DFT results

neutral Ru atom interacting with a neutral Xe atom in vacuum, zero of energy at infinitely separated atoms, lowest electronic state obtained / scalar-relativistic CCSD(T) (remark: not checked against measurements) / V(r = 2.6 Å): 0.434 eV / V(r = 2.8 Å): 0.167 eV / V(r = 3 Å): 0.052 eV / V(r = 3.25 Å): -0.006 eV